crystal  symmetry  system  method  remark  result
Hf3Ru2Ni  P4/mmm  (110) slab, thickness t = 9.0 Å  DFT-r2SCAN  -  calculated band gap 0.0 eV
ZrMnRh2  Fm-3m  neutral Mn-on-Rh antisite, 32-atom cell  DFT-r2SCAN  -  density of states within about 0.4 eV of the Fermi level 0.486 states/eV per atom; spin polarisation near the Fermi level -8.31 %; net spin moment of the cell 41.77 μB; largest spin moment on one atom 4.197 μB
NiAu5  -  film with its surfaces parallel to the (100) planes, ~13 Å slab cut parallel to {100} of the tetragonal parent structure, with Zn occupying the outermost Au sites  HSEsol+SOC  -  density of states within about 0.2 eV of the Fermi level 0.307 states/eV per atom
LaCuS2  P2_1/c  Se on the S site (3-fold site), 1 in every 16 substituted  DFT-r2SCAN  -  substitution energy 0.3 eV
Zr3RuLiZn  I4/mmm  -  DFT-r2SCAN  -  density 6.858 g/cm³; mean distance to the nearest neighbour 2.842 Å; lattice constant a 4.658 Å; lattice constant c 19.96 Å; mean distance from Zn to its 8 nearest neighbours 2.880 Å; mean distance from Li to its 8 nearest neighbours 2.880 Å
BaLaZn2Si2  P-3m1  -  DFT-r2SCAN  -  lattice constant a 4.271 Å; lattice constant c 9.346 Å
ScInAl2N4  P3m1  neutral Al vacancy (site 1 of 4), 48-atom cell, from the pure elements  MACE-MPA-0 (machine-learned potential)  doubtful: the cell, or its vacuum, may be too small for this result  formation energy 5.8 eV
CaPtPb2O6  Cmmm  neutral Ca-on-Pb antisite, 30 atoms/cell  DFT-r2SCAN  -  mean outward shift of the defect site's first shell of neighbours 0.116 Å; largest shift of a host atom 0.138 Å
YNi2Al2  I4/mmm  (100) slab, thickness t = 3.9 Å  DFT-r2SCAN  -  density of states within about 0.2 eV of the Fermi level 1.003 states/eV per atom
Cu6InO8  I4/mmm  S on the O site, 1 in every 16 substituted  DFT-r2SCAN  -  lattice constant a 6.544 Å; lattice constant c 9.257 Å; mean distance from the doped site to its 3 nearest neighbours 2.119 Å; change in volume per atom 4.148 %
In4Ga3As3Sb4  P1  Zn on the In site (site 1 of 4), 1 in every 8 substituted  DFT-r2SCAN  -  lattice constant a 4.297 Å; lattice constant b 9.803 Å; lattice constant c 10.66 Å; mean distance from the doped site to its 4 nearest neighbours 2.562 Å; change in volume per atom -1.915 %
TiMo6Al  C2/m  neutral vacant Mo site (next to 3 Al, 10 Mo and 1 Ti), 24-atom host supercell, chemical potentials taken from the elemental phases  DFT-r2SCAN  -  formation energy 3.1 eV